Computed values

With r²SCAN+rVV10 shifted to the HSE06 gap, we obtain for Ba3ScP3 (space group Pnma, #62) a static index of refraction (electronic only) of 2.77, a high-frequency dielectric constant of 7.69, an optical constant n at 589 nm of 3.58, a Δn(λ → ∞) of 0.047, a refractive-index anisotropy at 589 nm of 0.201 and a photon energy at which the direct absorption coefficient reaches 1 μm⁻¹ of 1.77 eV.

Calculations on La3Pt8Sn (space group R3m) with DFT (r2SCAN) yield an electron occupation of the 5s subshell per tin atom of 1.5, an occupied Sn 5s band centre relative to E_F of -7.26 eV, an electron occupation of the 5p subshell per tin atom of 2.4 and an occupied Sn 5p band centre relative to E_F of -3.40 eV.